1. Fe2NiPt in #123: RPA@PBEsol (remark: doubtful: it includes the strain energy of another functional's geometry) mixing energy relative to FePt and FeNi in the P4/mmm structure -23.86 meV per atom